Calculated properties

Q: What does HSE06 on r2SCAN+rVV10 geometries give for a parallel bilayer of H-WTe2 on HfS2 in AbC BcB stacking (sites lettered from the bottom, anions in capitals, strained to a common lattice) (remark: not checked against measurements; rough, as the gap is nearly or fully closed)?
A: The VB edge position at K relative to E_vac on the upper side is -5.049 eV, the contribution of layer 1 from the bottom to the valence band maximum is 0.00 %, the contribution of layer 2 from the bottom to the valence band maximum is 100 %, the E_CBM at M w.r.t. the vacuum above the top surface is -4.968 eV, the CBM weight on layer 1 from the bottom is 99 % and the CBM weight on layer 2 from the bottom is 1 %.

Q: What does RPBE on rescaled r2SCAN geometries give for Br bound to the Rh vacancy in RhAl in Pm-3m, cubic (remark: not checked against measurements; the small cell strains the interstitial, raising its energy)?
A: The base-10 logarithm of the number of vacancies per host atom needed to bind half of the bromine atoms at 100 °C is -65.4, the base-10 logarithm of the number of vacancies per host atom needed to bind half of the bromine atoms at 400 °C is -36.3 and the base-10 logarithm of the number of vacancies per host atom needed to bind half of the bromine atoms at 800 °C is -22.9.

Q: What does LAK on r2SCAN geometries give for a Zn atom (bonded to 4 O; 3.43 Å from the defect) at an O vacancy holding one H (charge +1; as H on metal; the missing O was bonded to 1 Ga and 3 Zn; nearest metals Ga at 1.8 Å, Zn at 2.0 Å, Zn at 2.3 Å, Zn at 3.1 Å and Ga at 3.4 Å) in amorphous Ga-Zn oxide (Ga:Zn = 1:2) (remark: such values missed their lab check; a learned potential made the glass; includes a lasting rearrangement of the glass)?
A: The C_Q(⁶⁷Zn) is 21.1 MHz.

Q: What does r2SCAN+rVV10 give for silver (111) surface, bare before adsorption, with 10.4 × 10¹⁴ N atoms/cm² adsorbed (0.86 nm² cell) (remark: a rebuilt layer, which a real surface needn't reach)?
A: The mean net atomic charge (Bader) before modification, surface Ag that gains 2 added N neighbours is 0.00 e, the ⟨q_Bader⟩ after modification, surface Ag coordinated by 2 added N is 0.37 e, the average initial length of the Ag–Ag back bonds left unbroken by the modification, for surface Ag atoms that bond to 2 added N is 2.881 Å and the mean bond distance from surface Ag carrying 2 added N to its back-bonded Ag neighbours, intact bonds, after modification is 2.961 Å.

Task: estimate the DFT (PBEsol) result for Re in P63/mmc, hexagonal (in shear on (10-10) along [-12-10], other stresses relaxed) (remark: the same calculation in r2SCAN missed its lab check; in r2SCAN the structure is unstable, or nearly so, even before it's strained; earlier instabilities weren't tested).
Answer: ideal shear strength (first maximum of the true stress) 16.4 GPa

Q: What does r2SCAN molecular dynamics give for one impact of a neutral 25 eV Ar atom on hydroxylated monoclinic HfO2(-111), with 2.3 terminal OH and 2.3 bridging OH per nm², after adding 3.1 HF per nm² (incident along the normal, aimed at a point 0.1 Å from the highest Hf atom, on a line that passes 0.69 Å from F 0.3 Å above the top and 0.10 Å from Hf 1.6 Å below the top, slab at 0 K, depths below the host's highest atom, negative above it) (remark: one trajectory, not a mean)?
A: The projectile–nearest-atom separation at 58.3 fs is 2.22 Å, the projectile–nearest-atom separation at 96.4 fs is 2.40 Å, the projectile–nearest-atom separation at 118.4 fs is 2.53 Å, the projectile–nearest-atom separation at 140.4 fs is 2.91 Å and the projectile–nearest-atom separation at 181.6 fs is 3.15 Å.

Q: What does PBEsol on HSE06 geometries give for a substitutional ruthenium impurity at the zinc site in wurtzite ZnO in P63mc, hexagonal (charge 0, spin 2, about Cs symmetry)?
A: The N↑ − N↓ summed over all O atoms is 0.79 electrons, the N↑ − N↓ summed over all Ru atoms is 3.11 electrons and the N↑ − N↓ summed over all Zn atoms is 0.10 electrons.

Task: estimate the RPBE//r2SCAN+rVV10 result for the reaction H* + H* → H2(g) (recombinative desorption) at two top atoms that face each other across a trough (Al-H and As-H) on AlAs(110), otherwise clean (1.36 nm² cell) (remark: not checked against measurements).
Answer: energy of reaction including desorption of the gaseous product -0.41 eV, reaction energy with the products still adsorbed -0.34 eV and energy cost of releasing the product molecule from the surface into the gas phase -0.07 eV

Q: What does RPBE give for a single Mg adatom at a B step (with a triangular microfacet) of Cu(111) (remark: the same calculation in r2SCAN+rVV10 missed its lab check on metal adatoms)?
A: The adatom adsorption energy at the lower step edge, referenced to the isolated atom (negative if bound) is -1.854 eV.

Task: estimate the RPBE//rev-vdW-DF2 result for CH3CH* → CH3C* + H* on Al/Cu-terminated θ-CuAl2(101).
Answer: forward activation barrier from the adsorbed reactant 1.22 eV

Q: What does a mean-field microkinetic model on optB88-vdW//rev-vdW-DF2 (worse than guessing on published processes) give for the thermal ALD process for CoSi2 with CoCl2 as the first precursor and Si3H8 as the second reactant on Co- and Si-co-terminated CoSi2(110) (doses: 10 Pa for 2 s then 100 Pa for 10 s, with 5 s purges) (remark: this model missed its lab check; growth may be false or begin too cold, as the functionals may put it too far downhill; growth from the precursor alone may be false; some by-products' volatility is assumed; self-limited growth; the amount may depend on the film's assumed reach)?
A: The net GPC (Co, 100 °C) is 23 atoms/nm² and the net GPC (Si, 100 °C) is 46 atoms/nm².

Q: What does rev-vdW-DF2 give for the reaction MoH2Cp2* → MoHCp2* + H* on Mo(321) precovered with 1.8 (Cp) per nm² (1.67 nm² cell) (remark: this method missed its lab check on clean surfaces' barriers)?
A: The transition-state energy relative to that on the clean surface, both referenced to the gas phase is 1.13 eV.

Task: estimate the PBEsol with a finer k-mesh on r2SCAN+rVV10 geometries result for a shorted capacitor of polar (Pca21) Hf0.5Zr0.5O2 (001) between Ti-ended TiN(111) electrodes (8 cation planes thick, ordered alloy, rock-salt TiN strained to fit the film, abrupt single-domain model, polarization counted from cubic fluorite, with Ta in place of the metal of the electrode's first plane at its top interface, polarized away from the top interface) (remark: the same calculation in HSE06 missed its lab check; the film became distorted at an interface).
Answer: Schottky barrier for electrons ΦBn (P away from the contact) 0.82 eV, electron Schottky barrier height with polarization pointing toward the interface 0.32 eV, hole injection barrier at the electrode from which the polarization points away 3.19 eV and Schottky barrier for holes ΦBp (P toward the contact) 3.69 eV

Task: estimate the optB88-vdW on rev-vdW-DF2 geometries result for an ordered monolayer of the amine C4H11N (R-NH2 → RNH2*, R = butyl) on clean (100) facet of TiC (4.29 molecules per nm², 2 per cell) (remark: not checked against measurements; noisy by about 0.05 eV).
Answer: bare-surface work function Φ0 4.70 eV

Task: estimate the LAK on r2SCAN geometries result for a Zn atom (bonded to 4 O; 3.51 Å from the defect) at an O vacancy holding one H (charge -1; as H on metal; the missing O was bonded to 2 In and 2 Zn; nearest metals Zn at 1.8 Å, In at 1.8 Å, Zn at 2.3 Å, In at 2.3 Å and Zn at 3.3 Å) in amorphous In-Zn oxide (In:Zn = 2:1) (remark: such values missed their lab check; a learned potential made the glass; the structure isn't a minimum in HSE06; it may ionize in a larger cell; metals trap two of the electrons, and in HSE06 such forms are almost never as stable as charge +1).
Answer: C_Q(⁶⁷Zn) 39.1 MHz

Q: What does harmonic transition-state theory on optB88-vdW//rev-vdW-DF2 give for H scission step SiH3OC(CH3)(CHC(CH3)(O))* → SiH2OC(CH3)(CHC(CH3)(O))* + H* on the (100) facet of Ir (remark: the same calculation in rev-vdW-DF2 missed its lab check on barriers; a lower, chelated state may have been missed; it probably has a faster way to split; the saddle is mainly another motion than the bond's breaking)?
A: The log10 k_fwd (s⁻¹) at 200 °C is 11.0, the log10 k_fwd (s⁻¹) at 300 °C is 11.2 and the log10 k_fwd (s⁻¹) at 400 °C is 11.4.